## a-SiO2/a-InGaZnO4 stack (model 2), Si atom (bonded to 1 F at 1.58 Å and 3 O at 1.62 to 1.64 Å; bonded to the added F; 0.9 Å into the amorphous SiO2 from the interface) at an O vacancy with added 2 F (charge 0; at the interface) in a stack
HSE06 results
remark: one small model of the interface
IAO partial charge on Si in the ground state: 1.84 e

## Si(110) with an overlayer of SiO2, Si atom (bonded to 3 Si at 2.33 to 2.38 Å; 2.1 Å from the defect's centre; 3.0 Å into the Si from the interface) at a Si vacancy (charge -2; 2.9 Å into the Si from the interface) in a stack
HSE06 results
remark: one small model of the interface
IAO partial charge on Si in the ground state: -0.25 e

## SiO2 on 4H-SiC(1-100), Si atom (bonded to 3 C at 1.79 to 1.81 Å; 2.0 Å from the defect's centre; 1.5 Å into the 4H-SiC from the interface) at an O vacancy (charge +2; 0.3 Å into the amorphous SiO2 from the interface) in a stack
HSE06 results
remark: one small model of the interface
IAO partial charge on Si in the ground state: 1.19 e

## Si(001) with an overlayer of Al2O3, Si atom (bonded to 2 O at 1.70 to 1.72 Å and 2 Si at 2.34 to 2.36 Å; 4.4 Å from the defect's centre; 0.6 Å into the Si from the interface) at interstitial H (charge +1; 1.5 Å into the amorphous Al2O3 from the interface) in a stack
HSE06 results
remark: one small model of the interface
IAO partial charge on Si in the ground state: 0.94 e